Simulation summary

1. CuLi5N3Ni2 [Amm2]: r²SCAN elongation of the equilibrium shape 3.31, flatness of the equilibrium shape 1.007, mean surface energy of the equilibrium shape 0.71 J/m², formation energy of a 5 nm particle -0.292 eV per atom
2. ilmenite BiNaO3 [R-3]: r²SCAN+rVV10 elongation of the equilibrium shape 1, flatness of the equilibrium shape 2.17, share of the equilibrium shape on its main form of face 32 %, mean surface energy of the equilibrium shape 0.75 J/m², formation energy of a 5 nm particle -1.232 eV per atom, sphericity of the equilibrium shape 0.86
3. ordered GaSb0.875As0.125 [F-43m]: r²SCAN+rVV10 elongation of the equilibrium shape 1, flatness of the equilibrium shape 1, mean surface energy of the equilibrium shape 0.712 J/m², formation energy of a 5 nm particle -0.067 eV per atom, sphericity of the equilibrium shape 0.96
4. NbS [P-6m2]: r²SCAN (remark: with most of the surface rearranged) elongation of the equilibrium shape 1.07, flatness of the equilibrium shape 1, share of the equilibrium shape on its main form of face 59 %, mean surface energy of the equilibrium shape 1.097 J/m², formation energy of a 5 nm particle -0.936 eV per atom, sphericity of the equilibrium shape 0.96
5. ordered Hf0.5Zr1.5N [P-3m1]: r²SCAN elongation of the equilibrium shape 1.07, flatness of the equilibrium shape 1, mean surface energy of the equilibrium shape 1.74 J/m², formation energy of a 5 nm particle -1.109 eV per atom, sphericity of the equilibrium shape 0.89
6. Zr2Zn2In [Cmmm]: r²SCAN elongation of the equilibrium shape 1.09, flatness of the equilibrium shape 1.027, share of the equilibrium shape on its main form of face 38 %, mean surface energy of the equilibrium shape 1.61 J/m², formation energy of a 5 nm particle -0.172 eV per atom, sphericity of the equilibrium shape 0.94
7. GaGd3O [Pm-3m]: r²SCAN elongation of the equilibrium shape 1, flatness of the equilibrium shape 1, share of the equilibrium shape on its main form of face 35 %, mean surface energy of the equilibrium shape 1.057 J/m², formation energy of a 5 nm particle -1.303 eV per atom, sphericity of the equilibrium shape 0.96
8. B2W3 [P4/mbm]: r²SCAN elongation of the equilibrium shape 1, flatness of the equilibrium shape 1.06, mean surface energy of the equilibrium shape 2.957 J/m², formation energy of a 5 nm particle -0.013 eV per atom, sphericity of the equilibrium shape 0.95
9. RbSc3S4 [P63/mmc]: r²SCAN+rVV10 elongation of the equilibrium shape 1, flatness of the equilibrium shape 1.38, share of the equilibrium shape on its main form of face 36 %, mean surface energy of the equilibrium shape 0.81 J/m², formation energy of a 5 nm particle -1.947 eV per atom, sphericity of the equilibrium shape 0.91
10. B2ClLaO4 [P-1]: r²SCAN+rVV10 elongation of the equilibrium shape 1.25, flatness of the equilibrium shape 1.659, share of the equilibrium shape on its main form of face 46 %, mean surface energy of the equilibrium shape 0.64 J/m², formation energy of a 5 nm particle -2.926 eV per atom, sphericity of the equilibrium shape 0.83
11. InAlSb2 [I-42d]: r²SCAN+rVV10 elongation of the equilibrium shape 1.01, flatness of the equilibrium shape 1, share of the equilibrium shape on its main form of face 53 %, mean surface energy of the equilibrium shape 0.67 J/m², formation energy of a 5 nm particle -0.051 eV per atom, sphericity of the equilibrium shape 0.94
12. Co6Fe5Ga [Immm]: r²SCAN elongation of the equilibrium shape 1.02, flatness of the equilibrium shape 1.03, mean surface energy of the equilibrium shape 2.63 J/m², formation energy of a 5 nm particle 0.001 eV per atom, sphericity of the equilibrium shape 0.96
13. LaRh3Si2 [Imma]: r²SCAN elongation of the equilibrium shape 1.02, flatness of the equilibrium shape 1.011, share of the equilibrium shape on its main form of face 28 %, mean surface energy of the equilibrium shape 1.73 J/m², formation energy of a 5 nm particle -0.896 eV per atom, sphericity of the equilibrium shape 0.95
14. orthorhombic LaO3Sc: r²SCAN elongation of the equilibrium shape 1.02, flatness of the equilibrium shape 1.02, share of the equilibrium shape on its main form of face 59 %, mean surface energy of the equilibrium shape 1.275 J/m², formation energy of a 5 nm particle -3.696 eV per atom, sphericity of the equilibrium shape 0.93
15. La2NiO4 [Cmce]: r²SCAN elongation of the equilibrium shape 1.09, flatness of the equilibrium shape 1.011, share of the equilibrium shape on its main form of face 29 %, mean surface energy of the equilibrium shape 1.09 J/m², formation energy of a 5 nm particle -2.853 eV per atom, sphericity of the equilibrium shape 0.95
16. SrZrO3 [Pnma]: r²SCAN elongation of the equilibrium shape 1.02, flatness of the equilibrium shape 1, share of the equilibrium shape on its main form of face 39.8 %, mean surface energy of the equilibrium shape 1.30 J/m², formation energy of a 5 nm particle -3.448 eV per atom, sphericity of the equilibrium shape 0.94
17. B6C3Nb7 [Cmmm]: r²SCAN elongation of the equilibrium shape 1.04, flatness of the equilibrium shape 1.11, mean surface energy of the equilibrium shape 2.125 J/m², formation energy of a 5 nm particle -0.572 eV per atom, sphericity of the equilibrium shape 0.85
18. Hf3Sb [I-4]: r²SCAN elongation of the equilibrium shape 1, flatness of the equilibrium shape 1.01, share of the equilibrium shape on its main form of face 27 %, mean surface energy of the equilibrium shape 1.64 J/m², formation energy of a 5 nm particle -0.156 eV per atom, sphericity of the equilibrium shape 0.97
19. S4Sc6Si [Cmcm]: r²SCAN elongation of the equilibrium shape 1.18, flatness of the equilibrium shape 1.05, share of the equilibrium shape on its main form of face 51 %, mean surface energy of the equilibrium shape 0.94 J/m², formation energy of a 5 nm particle -1.574 eV per atom, sphericity of the equilibrium shape 0.88
20. LiTl3O2 [C2/m]: r²SCAN elongation of the equilibrium shape 2.022, flatness of the equilibrium shape 1.36, share of the equilibrium shape on its main form of face 32 %, mean surface energy of the equilibrium shape 0.13 J/m², formation energy of a 5 nm particle -0.955 eV per atom, sphericity of the equilibrium shape 0.83
21. Cu7Si2 [P-3m1]: r²SCAN elongation of the equilibrium shape 1.02, flatness of the equilibrium shape 1, mean surface energy of the equilibrium shape 1.31 J/m², formation energy of a 5 nm particle 0.096 eV per atom, sphericity of the equilibrium shape 0.97
22. Li2CdSnSe4 [I-42m]: r²SCAN+rVV10 (remark: with most of the surface rearranged) elongation of the equilibrium shape 1, flatness of the equilibrium shape 1.202, share of the equilibrium shape on its main form of face 30 %, mean surface energy of the equilibrium shape 0.59 J/m², formation energy of a 5 nm particle -0.792 eV per atom, sphericity of the equilibrium shape 0.95
23. Ba3Zr2O6 [I4/mmm]: r²SCAN elongation of the equilibrium shape 1, flatness of the equilibrium shape 1.568, share of the equilibrium shape on its main form of face 37 %, mean surface energy of the equilibrium shape 0.74 J/m², formation energy of a 5 nm particle -3.056 eV per atom, sphericity of the equilibrium shape 0.88
24. OSc6Zr2 [C2/m]: r²SCAN elongation of the equilibrium shape 1.01, flatness of the equilibrium shape 1.033, share of the equilibrium shape on its main form of face 21 %, mean surface energy of the equilibrium shape 1.29 J/m², formation energy of a 5 nm particle -0.441 eV per atom, sphericity of the equilibrium shape 0.94